Computed values

When the band of the symmetric C-H stretch of CH3 bonded to Si (2 modes per cell) at the reacting site after the step O-H* + SiMe3(NC4H8) → O-SiMe2(NC4H8)* + CH4 on α-cristobalite SiO2(101) slab bearing 4.9 single silanols (≡Si-OH) per square nanometer of surface (lateral cell size 1.6 nm²) is calculated with rev-vdW-DF2 (remark: not checked against measurements; the product may have lower forms), the absolute IR intensity A per cell (E-field perpendicular to the surface) is 3.2 km/mol.